DFT results

compound & space group & case & theory & remark & energy relative to the β-Sn phase [meV atom⁻¹] \\
\hline
bct Sn & I4/mmm & started as I4/mmm & GFN1-xTB (tight binding) & doubtful: it relaxed to a cell whose proportions differ from the given one's by over 8% & -495.4 \\